| crystal | space group | functional | bulk modulus in the Reuss approximation at room temperature calculated with the PBEsol functional [GPa] |
|---|---|---|---|
| MnSn2 | No. 140 | PBEsol, Reuss's bound at 300 K | 71.3 |